With HSE06, we obtain for interstitial C in a-Al₂₅Si₁₂.₅O₆₂.₅ (site-averaged) (remark: this method failed its lab check; a learned potential made the glass; HSE06 spreads holes too much in silica) a Hubbard correlation energy U_eff of the center with charge +1 of -0.69 eV, a Hubbard correlation energy U_eff of the center with charge 0 of 1.41 eV and a Hubbard correlation energy U_eff of the center with charge -1 of 0.55 eV.